DFT results

Q: What does LDA give for monoclinic (P21/c) ZrO2 with Sc on 3.12% of the cation sites and Cl on 1.56% of the anion sites (stress-free, one quasi-random Zr31ScO63Cl cell) (remark: not checked against measurements)?
A: The mean optical permittivity is 5.35.

Task: estimate the LAK ΔSCF on r2SCAN geometries result for an O atom (neighbours Ga at 1.91 Å (which has 5 O), Ga at 1.91 Å (5 O), In at 2.20 Å (5 O); 3.59 Å from the defect) at an O vacancy holding one H (charge -1; as H on metal; the missing O was bonded to 2 In and 1 Ga; nearest metals Zn at 1.5 Å, In at 1.9 Å, Zn at 2.1 Å, Zn at 2.6 Å and Ga at 3.0 Å) in non-crystalline InGaZnO4 formed by cooling at 270 kelvin per picosecond (remark: not checked against measurements; a learned potential made the glass; metals trap two of the electrons, and in HSE06 such forms are almost never as stable as charge +1; includes a lasting rearrangement of the glass; without the cell's charged background, about 0.2 eV higher per unit of positive charge).
Answer: core-level O 1s binding-energy shift (relative to its element's mean in the defect-free film) -0.22 eV

Q: What does r2SCAN+rVV10//rev-vdW-DF2 give for the reaction Ni(CH2CHCH2)Cp(g) + 3 AlH3(N(CH3)3)(g) → NiAl3(s) + 3/2 CpH(g) + 3 N(CH3)3(g) + 4 H2(g) + 1/2 CH4(g) (remark: this method missed its lab check, putting depositions too far uphill)?
A: The electronic reaction energy is -2.29 eV, the reaction free energy with each gas at 1 bar (200 °C) is -5.27 eV, the reaction free energy with each gas at 1 bar (300 °C) is -5.87 eV and the reaction free energy with each gas at 1 bar (400 °C) is -6.46 eV.

Task: estimate the RPBE on rescaled rev-vdW-DF2 geometries result for Ga_Co in CoSi(100) (Co/Si-terminated, site depth 3.0 Å) (remark: the same calculation in rev-vdW-DF2 missed its lab check on pure metals; the clean slab may be magnetic; metastable, as a structure with a displaced host atom lies lower).
Answer: substitution energy (Ga taken from gaseous GaH3 minus 3/2 H2, Co returned to ferromagnetic solid Co) 0.89 eV

Q: What does PBEsol give for phosphorus occupying aluminum sites at a Σ7 (321)/[-111] symmetrical tilt boundary in NiAl with the CsCl structure (1.09 at/nm² of solute) (remark: not checked against measurements)?
A: The segregation energy from the same sort of site in bulk NiAl (negative if bound) (most stable site) is -0.93 eV.

Q: What does ωB97M-V/C-PCM//B3LYP-D4 give for the aqueous cleavage of the Si-N bond of Si(NH2)3-NHSi(NH2)3 (a cluster model of silicon nitride) by H3PO4 (3 further explicit waters, etchant at 1 mol/L, associative path) (remark: this method missed its lab check; probably overstates the barrier, as another protonated group would leave first; ωB97M-V's Si-N barriers are far below those from measured etch rates)?
A: The Gibbs energy barrier at 25 °C (largest rise from the reactants or any minimum reached first) is 46.8 kJ/mol and the log10 of the Eyring rate per bond in s⁻¹ (25 °C, 1 mol/L of etchant) is 4.6.

Task: estimate the scalar-relativistic r2SCAN result for an isolated pair of neutral Ti and Zr atoms (lowest electronic state found).
Answer: highest occupied orbital energy (1.2 Å apart) -3.97 eV, highest occupied orbital energy (1.3 Å apart) -3.62 eV, highest occupied orbital energy (1.4 Å apart) -3.11 eV, highest occupied orbital energy (1.5 Å apart) -2.75 eV, highest occupied orbital energy (1.6 Å apart) -2.57 eV and highest occupied orbital energy (1.8 Å apart) -3.38 eV

Q: What does rev-vdW-DF2 give for CH2C(C)CHC* → CH2CCHC* + C* on Ru(0001) (remark: not checked against measurements)?
A: The reaction energy (each species adsorbed separately) is 0.15 eV.